When a surface Hf atom (bonded to 5 O, and to N of the adsorbate; 0.6 Å below the adsorbate-free surface's top heavy atom; one of 2 alike) beside reacted Ta(NMe2)5 (split into C8H24N4Ta (on Hf and O) and C2H6N (on Hf)) on clean monoclinic HfO2(001) slab (coverage 0.95 per nm²) is calculated with r²SCAN+rVV10 (remark: the surface is metastable, as it has a lower form; includes a rearrangement of the slab; other products may be lower), the d_min(Hf–O) is 1.93 angstrom, the maximum Hf–O bond length is 2.37 angstrom and the length of the Hf-N bond to the adsorbed species is 2.25 angstrom.